Simulation summary

r2SCAN gives RhCoScSi2 (I-4m2) a bulk modulus of 173 GPa.

r2SCAN gives CuPt (P-6m2) a real part of the relative permittivity at 633 nm of -9.8 and an imaginary part of the dielectric function at 633 nm of 18.